First-principles data

r2SCAN meta-GGA gives BaYF5 (C2/c) (remark: without LO-TO splitting) a highest zone-center phonon of 455 cm⁻¹.

r2SCAN meta-GGA predicts that Ba4Mg(CN2)4F2 (P21/c) (remark: without LO-TO splitting) has a highest zone-center phonon of 2110 cm⁻¹.

r²SCAN+U gives TbVO3 (Pnma) (remark: without LO-TO splitting) a highest zone-center phonon of 665 cm⁻¹.

r²SCAN+rVV10 gives YbI2 (P-3m1) (remark: without LO-TO splitting) a highest zone-center phonon of 125 cm⁻¹.

r2SCAN meta-GGA gives KYBeF6 (P21/m) (remark: without LO-TO splitting) a highest zone-center phonon of 858 cm⁻¹.

r²SCAN+rVV10 predicts that C11H6Li2N6O (Ima2) (remark: has imaginary modes; without LO-TO splitting) has a highest zone-center phonon of 3172 cm⁻¹.

r2SCAN meta-GGA predicts that Zn2Si2AsP3 (C2) (remark: without LO-TO splitting) has a highest zone-center phonon of 484 cm⁻¹.

r2SCAN meta-GGA gives Li2Cu5Si4O14 (P-1) (remark: without LO-TO splitting) a highest zone-center phonon of 1010 cm⁻¹.

r²SCAN+rVV10 gives KCd4As3 (R-3m) (remark: without LO-TO splitting) a highest zone-center phonon of 195 cm⁻¹.

r2SCAN meta-GGA gives RbAu (Pm-3m) (remark: without LO-TO splitting) a highest zone-center phonon of 71 cm⁻¹.

r2SCAN meta-GGA gives PdSe (P42/mbc) (remark: without LO-TO splitting) a highest zone-center phonon of 265 cm⁻¹.

r2SCAN meta-GGA predicts that Sn4OF6 (P212121) (remark: without LO-TO splitting) has a highest zone-center phonon of 617 cm⁻¹.

r²SCAN+rVV10 predicts that Ba2Hf3S8 (C2/m) (remark: without LO-TO splitting) has a highest zone-center phonon of 360 cm⁻¹.

r2SCAN meta-GGA predicts that AuInS (P2_1/c) (remark: without LO-TO splitting) has a highest zone-center phonon of 302 cm⁻¹.

r²SCAN+rVV10 predicts that InOBr (Pmmn) (remark: without LO-TO splitting) has a highest zone-center phonon of 631 cm⁻¹.

r2SCAN meta-GGA predicts that SrAu2O2 (I41/amd) (remark: has imaginary modes; without LO-TO splitting) has a highest zone-center phonon of 551 cm⁻¹.

r²SCAN+U gives Co3MnSe4 (P-43m) (remark: without LO-TO splitting) a highest zone-center phonon of 268 cm⁻¹.

r²SCAN+rVV10 predicts that PtAu2F8 (P-1) (remark: without LO-TO splitting) has a highest zone-center phonon of 584 cm⁻¹.

r2SCAN meta-GGA gives PdP2O6 (C2/c) (remark: has imaginary modes; without LO-TO splitting) a highest zone-center phonon of 1289 cm⁻¹.

r2SCAN meta-GGA gives Ag2Mo3OSe6 (P-62m) (remark: has imaginary modes; without LO-TO splitting) a highest zone-center phonon of 313 cm⁻¹.

r2SCAN meta-GGA gives Ag2Sc2GeO6 (C2/m) (remark: without LO-TO splitting) a highest zone-center phonon of 641 cm⁻¹.

r2SCAN meta-GGA gives LaAuIn (P-62m) (remark: without LO-TO splitting) a highest zone-center phonon of 143 cm⁻¹.

PBEsol+U gives GeVO4 (Cmmm) (remark: without LO-TO splitting) a highest zone-center phonon of 800 cm⁻¹.

r2SCAN meta-GGA predicts that Y4CuO7 (C2/m) (remark: without LO-TO splitting) has a highest zone-center phonon of 606 cm⁻¹.